Calculated properties

Bi_3 on fully CH$_3$-terminated Si(111) (one CH$_3$ on each top Si atom), lowest-energy structure found, unreacted with the surface by r²SCAN+rVV10 (remark: this method missed its lab check) → binding energy per atom against isolated adatoms (positive if bound) 1.44 eV, energy to detach one atom as an isolated adatom 2.14 eV, binding energy per atom against free atoms (positive if bound) 1.60 eV